orthorhombic HfZr₂NbO₈ in Pmm2
functional: PBEsol
longest Hf bond length in the first coordination shell: 2.063 Å